Calculated properties

[HSE06 ΔSCF on r2SCAN+rVV10 geometries] fluorinated m-HfO2(001) with 7.6 bridging F/nm², surface Hf atom (bonded to 4 O and 2 F, and to Cl of the adsorbate; 1.1 Å below the adsorbate-free surface's top heavy atom) beside intact adsorbed Cl2, coverage 0.95 per nm² (remark: its lab check passed, but had no case like this; one of several forms of this termination; the surface is metastable, as it has a lower form; its calibration, in a metal, may not carry over; less sure for a transition metal in a compound): Hf 4f7/2 core ionization energy (relative to the vacuum level of the surface with no adsorbate, calibrated using one experimental peak) = 22.74 eV